Computed values

When gaseous BMe3(OH2) (name: aquatrimethylboron) is calculated with ωB97M-V without VV10//ωB97X-D3(BJ), the magnitude of the dipole moment is 2.97 D. When gaseous CrOBr3 (name: tribromooxochromium) is calculated with ωB97M-V without VV10//ωB97X-D3(BJ), the magnitude of the dipole moment is 0.63 D. When gaseous cyclo[CH(SiCl3)CHCHCHCH] is calculated with PBE0-D3(BJ), the μ_D is 1.75 D, the energy of the highest occupied molecular orbital (HOMO) is -6.88 eV, the theoretical energy gap between the HOMO and LUMO is 5.72 eV, the ZPE is 235.1 kJ/mol and the standard molar entropy at 298 K is 411 J/(mol K). When an isolated neutral Pd–I atom pair (most stable electronic state found, plus sign indicates excess positive charge on the I side) is calculated with scalar-relativistic r²SCAN, the μ(R = 1.4 Å) is -0.99 D, the μ(R = 1.5 Å) is -1.36 D, the μ(R = 1.6 Å) is -1.57 D, the μ(R = 1.8 Å) is -1.78 D, the μ(R = 2 Å) is -1.97 D and the μ(R = 2.2 Å) is -2.30 D. We ran ωB97M-V without VV10//ωB97X-D3(BJ) on gaseous Sn(allyl) (name: (allyl)tin) and found that its magnitude of the dipole moment is 0.70 D. We ran PBE0-D3(BJ) on gaseous CH3C(CH3)O and found that its μ_D is 3.07 D, its energy of the highest occupied molecular orbital (HOMO) is -7.24 eV, its theoretical energy gap between the HOMO and LUMO is 6.80 eV, its ZPE is 219.5 kJ/mol and its standard molar entropy at 298 K is 295 J/(mol K). When an isolated neutral Te–I atom pair (most stable electronic state found, plus sign indicates excess positive charge on the I side) is calculated with scalar-relativistic r²SCAN, the μ(R = 0.35 Å) is 0.16 D, the μ(R = 0.4 Å) is 1.88 D, the μ(R = 0.45 Å) is 0.11 D, the μ(R = 0.5 Å) is -0.03 D, the μ(R = 0.6 Å) is 0.04 D and the μ(R = 0.7 Å) is 0.07 D. We ran ωB97M-V without VV10//ωB97X-D3(BJ) on gaseous ZnH(tBu) (name: (tert-butyl)hydridozinc) and found that its magnitude of the dipole moment is 0.37 D. When gaseous InMe3(py) (py: pyridine) is calculated with PBE0-D3(BJ), the magnitude of the dipole moment is 5.68 D, the HOMO eigenvalue is -6.27 eV, the theoretical HOMO/LUMO gap, ΔE_H-L is 4.53 eV, the zero-point vibrational energy is 515.4 kJ/mol, the standard molar entropy at 298 K is 506 J/(mol K) and the harmonic frequency of the mode with the highest IR intensity is 3127 1/cm. We ran scalar-relativistic r²SCAN on an isolated neutral Na–Pb atom pair (most stable electronic state found, plus sign indicates excess positive charge on the Pb side) and found that its μ(R = 0.25 Å) is -5.80 D, its μ(R = 0.3 Å) is -4.08 D, its μ(R = 0.35 Å) is -2.54 D, its μ(R = 0.4 Å) is 0.46 D, its μ(R = 0.45 Å) is -1.01 D and its μ(R = 0.5 Å) is 0.25 D. We ran ωB97M-V without VV10//ωB97X-D3(BJ) on gaseous AsF2Br (name: bromodifluoroarsine) and found that its magnitude of the dipole moment is 2.23 D. When gaseous Zn(MeCp) (name: (methylcyclopentadienyl)zinc) is calculated with ωB97M-V without VV10//ωB97X-D3(BJ), the magnitude of the dipole moment is 0.35 D.